DFT results

When interstitial Cu in α-TeO2 [P41212] is calculated with DFT-r2SCAN (remark: the spin is unsure; a lower state may be missing), the number of unpaired electrons (q = +3) is 0.0, the number of unpaired electrons (q = +2) is 1, the number of unpaired electrons (q = +1) is 0.0, the number of unpaired electrons (q = -1) is 0.0 and the local magnetic moment on the Cu atom in charge state +2, within its PAW sphere is 0.56 μ_B.